Calculations on the neutral Cu interstitial in CdZn7Se2Te6 [Pmm2] (32-atom supercell, referenced to the pure elements) with PET-MAD-S 1.6+D3(BJ) (machine-learned potential) yield an energy of formation of 1.4 eV.